DFT results

At the r2SCAN+U level, SrFePuO₆ (strontium iron plutonium oxide) (P-31c, no. 163) shows a calculated band gap of 1.7 eV.
According to r2SCAN+rVV10, LiAlBr₄ (lithium aluminum bromide) (P-42c, no. 112) has a hole mass (in the ab plane) of 4.0 m_e and a hole mass (along c) of 1.7 m_e.